DFT results

beta-GaS / PBE+D3 / ΔEf -0.7 eV/atom; vs measured: formation enthalpy -209.2 kJ/mol (298 K)
cubic SnCsCl3 (Pm-3m) / BLYP / ΔEf -1.5 eV/atom
Dy2Ba3P4S16 (Pbcn) / MS2 / ΔEf -1.3 eV/atom
Ce2O3 (P-3m1) / rev-vdW-DF2 / ΔEf -3.4 eV/atom; vs measured: formation enthalpy -1796.2 kJ/mol (298 K)